Simulation summary

We ran r²SCAN on LuBiO3 in C2/c, #15 and found that its electrons per atom (filled shells, Lu 5d) is 1.2, its band centre from the valence band top (filled shells, Lu 5d) is -2.74 eV, its electrons per atom (filled shells, Lu 4f) is 14, its band centre from the valence band top (filled shells, Lu 4f) is -1.60 eV, its electrons per atom (filled shells, Bi 6s) is 1.7 and its band centre from the valence band top (filled shells, Bi 6s) is -7.92 eV.

We ran r²SCAN on ordered Hf1.5Zr0.5N in P-3m1, #164 and found that its calculated band gap with spin-orbit coupling is 0.00 eV.